Computed values

L12 Ni₃Au by EAM (force field) (remark: without LO-TO splitting) -> top zone-centre optical mode 249 cm-1
C20H10Cl8O4 [P-1] by rVV10 (remark: without LO-TO splitting) -> top zone-centre optical mode 3138 cm-1
cubic HfFe₄Ag [No. 216] by PET-OMat-S (machine-learned potential) (remark: without LO-TO splitting) -> top zone-centre optical mode 314 cm-1
triclinic Pb₄H₆Cl₁₀Si₄ [No. 2] by rVV10 (remark: without LO-TO splitting) -> top zone-centre optical mode 1689 cm-1
tetragonal Sc₅RuAu₄ [No. 123] by PET-OMat-S (machine-learned potential) (remark: without LO-TO splitting) -> top zone-centre optical mode 300 cm-1
rhombohedral WAl₂Mo₂C₅ [No. 160] by PET-OMAD-S (machine-learned potential) (remark: without LO-TO splitting) -> top zone-centre optical mode 722 cm-1
tetragonal La₂Pd₄P₃ [No. 119] by MACE-MPA-0 (machine-learned potential) (remark: without LO-TO splitting) -> top zone-centre optical mode 310 cm-1
Cd2Pb [Fm-3m], on the lattice of Mg2Pb by PET-OMat-S (machine-learned potential) (remark: without LO-TO splitting) -> top zone-centre optical mode 92 cm-1
triclinic C₂₂H₂₄O₄ [No. 2] by r2SCAN+D3(BJ) (remark: without LO-TO splitting) -> top zone-centre optical mode 3220 cm-1
cubic RuIr₂Ge [No. 225] by DFT-r2SCAN (remark: doubtful; without LO-TO splitting) -> top zone-centre optical mode 190 cm-1
tetragonal Ba₂PdLi₃Ga₄ [No. 115] by PET-OMat-S (machine-learned potential) (remark: without LO-TO splitting) -> top zone-centre optical mode 362 cm-1
orthorhombic Ta₃Mo₅ [No. 44] by PET-OMat-S (machine-learned potential) (remark: without LO-TO splitting) -> top zone-centre optical mode 239 cm-1